DFT (r2SCAN) gives Mo2Si [I4/mcm] a calculated density of 8.440 g cm⁻³, an average nearest-neighbor distance of 2.521 angstrom, a lattice constant a of 5.933 angstrom, a lattice parameter c of 4.918 angstrom and a mean separation ⟨d⟩ between molybdenum and its 15 closest neighbors of 2.912 angstrom.
r²SCAN+D3(BJ) gives SiS2F5 [C2/m] a calculated density of 2.740 g cm⁻³, an average nearest-neighbor distance of 1.779 angstrom, a cell parameter along the b axis of 3.391 angstrom, a conventional unit-cell parameter β of 93.19 degrees and an average S-site bond length (4 nearest neighbors) of 2.417 angstrom.
DFT (r2SCAN) predicts that Zr2Ta2AgAu [P4mm, no. 99] has a calculated density of 12.26 g cm⁻³, an average nearest-neighbor distance of 2.876 angstrom, a mean separation ⟨d⟩ between silver and its 14 closest neighbors of 3.105 angstrom and a mean separation ⟨d⟩ between gold and its 14 closest neighbors of 3.095 angstrom.
DFT (r2SCAN) gives Pd4Zn2AgSn [P4/mmm] a calculated density of 10.50 g cm⁻³, an average nearest-neighbor distance of 2.717 angstrom, a lattice constant a of 4.569 angstrom, a lattice parameter c of 5.934 angstrom and an average Ag-site bond length (8 nearest neighbors) of 2.738 angstrom.
hybrid DFT (HSE06) gives cubic antiperovskite Ca3GeO [Pm-3m] (+0.75% uniaxial strain along [001]) a calculated density of 3.288 g cm⁻³, an average nearest-neighbor distance of 2.555 angstrom, a minimum distance from O to its nearest neighbors of 2.356 angstrom, a distance from oxygen to the furthest atom in its first coordination sphere of 2.376 angstrom and a ⟨ε⊥⟩ of -0.120 %.
DFT (r2SCAN) gives CsLi3Cl4 [Cmmm, no. 65] a calculated density of 2.584 g cm⁻³, an average nearest-neighbor distance of 2.732 angstrom, a lattice constant a of 8.379 angstrom, a cell parameter along the b axis of 11.62 angstrom, a lattice parameter c of 3.900 angstrom and a mean separation ⟨d⟩ between lithium and its 6 closest neighbors of 2.791 angstrom.
DFT (r2SCAN) predicts that Zr2MoWGe4Si4 [C222, no. 21] has a calculated density of 7.488 g cm⁻³, an average nearest-neighbor distance of 2.571 angstrom, a lattice constant a of 8.709 angstrom, a cell parameter along the b axis of 9.016 angstrom, a lattice parameter c of 4.886 angstrom and an average Zr-site bond length (14 nearest neighbors) of 2.977 angstrom.
hybrid DFT (HSE06) predicts that Cs2MgGeCl6 [Fm-3m] has a calculated density of 3.379 g cm⁻³, an average nearest-neighbor distance of 2.778 angstrom, a lattice constant a of 10.42 angstrom and an average Mg-site bond length (6 nearest neighbors) of 2.533 angstrom.